DFT results

## polar orthorhombic (Pca21) Hf0.25Zr0.75O2 with Si on 3.12% of the cation sites, stress-free, one quasi-random Zr24Hf7SiO64 cell, uniform polarization reversal with oxygen crossing the cation planes, through Pbcm
HSE06 on r²SCAN+rVV10 geometries results
remark: not checked against measurements
polarization switching barrier: 180.9 meV per formula unit